Computed values

PBEsol ΔSCF on r2SCAN+rVV10 geometries predicts that a surface Zr atom (bonded to 7 O and H; 1.7 Å below the adsorbate-free surface's top heavy atom) beside intact adsorbed trisilylamine on OH-terminated m-ZrO₂(1̄11) (4.5 bridging OH nm⁻²) (θ = 0.75 nm⁻²) (remark: its lab check passed, but had no case like this; less sure for a transition metal in a compound) has a ΔEB(Zr 3d5/2) relative to the substrate line of 0.08 eV.

PBEsol ΔSCF on r2SCAN+rVV10 geometries gives a Zr atom (in C6H18N3Zr; bonded to 3 N, and to O and Cl of the surface) of the adsorbed product of the step O-H* + Zr(NMe2)4 → O-Zr(NMe2)3* + HNMe2 on chlorinated α-Al₂O₃ (0001), terminal Cl at 5.1 nm⁻², bridging OH at 5.1 nm⁻² (θ = 0.73 nm⁻²) (remark: not checked against measurements; the product may have lower forms; less sure for a transition metal in a compound) a ΔBE(Zr 3d5/2) relative to Zr bonded to 4 N in gas-phase Zr(NMe2)4 of 3.19 eV.